| Crystal | Symmetry | Case | Theory | Result |
|---|---|---|---|---|
| ordered InP0.25As0.5Sb0.25 | I-42m | (100) surface, thickness t = 12.3 Å | HISS | calculated band gap 0.00 eV |
| CsLiCd3O4 | Cm | (010) surface, thickness t = 7.5 Å | LDA | electron affinity 3.74 eV |
| Rb2AcYSe4 | P2/m | As-on-Se substitution (AsSe) (next to 2 Ac, 3 Rb and 1 Y), substituted fraction x = 1/16 | LDA | calculated widest gap near the Fermi level 1.509 eV; calculated gap between filled and empty levels 0.000 eV |
| TiPtAl | P63/mmc | Cd-on-Al substitution (CdAl), substituted fraction x = 1/12 | r2SCAN+SOC | density of states within about 0.4 eV of the Fermi level 0.660 states/eV per atom |
| paramontroseite VO2 | - | Ca-on-vanadium substitution (Ca(V)), substituted fraction x = 1/8 | SOGGA | density of states within about 0.4 eV of the Fermi level 0.398 states/eV per atom; spin polarisation near the Fermi level 66.82 %; net spin moment of the cell 5 μB; largest spin moment on one atom 1.323 μB |
| Ga8Te3Se5 | P3m1 | - | r2SCAN+D3(BJ) | lattice constant a 3.880 Å; lattice constant c 32.73 Å |
| MnBi2S4 | I41/amd | Ag-on-Mn substitution (AgMn), substituted fraction x = 1/4 | PBEsol | lattice constant a 7.871 Å; lattice constant c 11.12 Å; mean distance from the doped site to its 4 nearest neighbours 2.492 Å; change in volume per atom 0.439 % |
| ZrVO4 | C2/m | neutral O-site vacancy (v(O)) (site 1 of 4), cell size N_atoms = 36 | PBEsol | calculated gap between filled and empty levels 0.000 eV |